Computed values

the aqueous cleavage of the Ti-O bond of Ti(OH)3-OTi(OH)3 (a cluster model of TiO2) by water, 3 further explicit waters, in pure water, hydrolysis
functional: B3LYP-D4/C-PCM
remark: this method missed its lab check; the metal has fewer neighbors than in many solids, so may react far more easily than its film; the metal may hold too few waters; ωB97M-V's barriers on metals are below measured ones; forms with a further bridge, which can be much lower, were left out
Gibbs energy rise at 25 °C (between the two points that set ωB97M-V's barrier): 33.8 kJ/mol

the aqueous oxidation of the Si-H bond of Si(SiH3)3-H (a cluster model of silicon) by peracetic acid, 3 further explicit waters, etchant at 1 mol/L, one-step oxidation
functional: B3LYP-D4/C-PCM
remark: this method missed its lab check
Gibbs energy rise at 25 °C (between the two points that set ωB97M-V's barrier): 129.0 kJ/mol

aqueous-phase Ge–F bond cleavage in [GeF4-F]⁻ by H2O with assistance from HF, 3 further explicit waters, etchant at 1 mol/L, associative path
functional: B3LYP-D4/C-PCM
remark: this method missed its lab check
Gibbs energy rise at 25 °C (between the two points that set ωB97M-V's barrier): 71.0 kJ/mol

Si–O bond breaking in SiF3-OAl(OH)2(H2O) (a cluster representing aluminum silicate) via H3O⁺-assisted hydrolysis in water, 3 further explicit waters, etchant at 1 mol/L, associative path
functional: B3LYP-D4/C-PCM
remark: this method missed its lab check; the metal has fewer neighbors than in many solids, so may react far more easily than its film; the metal may hold too few waters; forms with a further bridge, which can be much lower, were left out
Gibbs energy rise at 25 °C (between the two points that set ωB97M-V's barrier): 49.3 kJ/mol

Si-O bond breaking by HF(aq) in SiO2 modeled as a Si(OH)F2-OSiH3 cluster, no further explicit waters, etchant at 1 mol/L, associative path
functional: B3LYP-D4/C-PCM
remark: this method missed its lab check
Gibbs energy rise at 25 °C (between the two points that set ωB97M-V's barrier): 104.4 kJ/mol

the aqueous cleavage of the Si-N bond of Si(NH2)3-N(SiH3)2 (a cluster model of silicon nitride) by water (helped by acetic acid), 3 further explicit waters, etchant at 1 mol/L, associative path
functional: B3LYP-D4/C-PCM
remark: this method missed its lab check; probably overstates the barrier, as another protonated group would leave first; ωB97M-V's Si-N barriers are far below those from measured etch rates
Gibbs energy rise at 25 °C (between the two points that set ωB97M-V's barrier): 67.6 kJ/mol

the aqueous cleavage of the Al-As bond of AlCl2(H2O)-AsH2 (a cluster model of AlAs) by HF, 3 further explicit waters, etchant at 1 mol/L, direct path with no adduct
functional: B3LYP-D4/C-PCM
remark: this method missed its lab check; the metal has fewer neighbors than in many solids, so may react far more easily than its film; the metal may hold too few waters; ωB97M-V's barriers on metals are below measured ones
Gibbs energy rise at 25 °C (between the two points that set ωB97M-V's barrier): 51.5 kJ/mol

Al-O bond breaking by H3PO4(aq) in Al2O3 modeled as an AlCl2(H2O)-OAl(OH)2(H2O) cluster, 3 further explicit waters, etchant at 1 mol/L, a path on which the metal first binds the new group
functional: B3LYP-D4/C-PCM
remark: this method missed its lab check; the metal has fewer neighbors than in many solids, so may react far more easily than its film; the metal may hold too few waters; ωB97M-V's barriers on metals are below measured ones; forms with a further bridge, which can be much lower, were left out
Gibbs energy rise at 25 °C (between the two points that set ωB97M-V's barrier): 34.4 kJ/mol

oxidation of the Si-Si bond in the silicon cluster model Si(SiH3)(OH)2-SiH3 by HOCl in aqueous solution, 3 further explicit waters, etchant at 1 mol/L, one-step oxidation
functional: B3LYP-D4/C-PCM
remark: this method missed its lab check; only the oxidant's O transfer was searched, and its Cl transfer may be much faster
Gibbs energy rise at 25 °C (between the two points that set ωB97M-V's barrier): 72.7 kJ/mol

silicon–hydrogen bond scission in SiH2(OH)-H on reaction with HF2⁻ under aqueous conditions, 3 further explicit waters, etchant at 1 mol/L, associative path
functional: B3LYP-D4/C-PCM
remark: this method missed its lab check
Gibbs energy rise at 25 °C (between the two points that set ωB97M-V's barrier): 68.0 kJ/mol

aqueous acid etch step on an oxidized Ti nitride surface (cluster TiF3-NH2, Ti-N bond hydrolyzed with H3O⁺), 3 further explicit waters, etchant at 1 mol/L, hydrolysis
functional: B3LYP-D4/C-PCM
remark: this method missed its lab check; the metal has fewer neighbors than in many solids, so may react far more easily than its film; the metal may hold too few waters; ωB97M-V's barriers on metals are below measured ones
Gibbs energy rise at 25 °C (between the two points that set ωB97M-V's barrier): 71.1 kJ/mol

aqueous cleavage of the Si-Si bond of SiH(OSiH3)2-SiH3 (a cluster model of silicon's native oxide) by F⁻ with NH4⁺, 3 further explicit waters, etchant at 1 mol/L, its parts already together, associative path
functional: B3LYP-D4/C-PCM
remark: this method missed its lab check; B3LYP-D4 and ωB97M-V disagree, so the saddle may be misplaced
Gibbs energy rise at 25 °C (between the two points that set ωB97M-V's barrier): 87.0 kJ/mol

germanium Ge-Ge bond oxidation (aqueous, oxidizer H2SO5, cluster model GeH(OH)2-GeH3), 3 further explicit waters, etchant at 1 mol/L, its parts already together, multistep oxidation
functional: B3LYP-D4/C-PCM
remark: this method missed its lab check; B3LYP-D4 and ωB97M-V disagree, so the saddle may be misplaced; ωB97M-V's barriers for Ge and SiGe are far above those from measured etch rates
Gibbs energy rise at 25 °C (between the two points that set ωB97M-V's barrier): 63.7 kJ/mol

oxidation of SiH3-GeH3 (cluster model of SiGe) at the Si-Ge bond by CH₃CO₃H in the presence of HF in water, 3 further explicit waters, etchant at 1 mol/L, its parts already together, one-step oxidation
functional: B3LYP-D4/C-PCM
remark: this method missed its lab check; ωB97M-V's barriers for Ge and SiGe are far above those from measured etch rates
Gibbs energy rise at 25 °C (between the two points that set ωB97M-V's barrier): 105.7 kJ/mol

reaction of the OH⁻ anion with Si(OSiH3)F2–OSiH3 (model compound for SiO2) that cleaves the Si–O linkage in water, 6 further explicit waters, etchant at 1 mol/L, associative path
functional: B3LYP-D4/C-PCM
remark: this method missed its lab check
Gibbs energy rise at 25 °C (between the two points that set ωB97M-V's barrier): 70.5 kJ/mol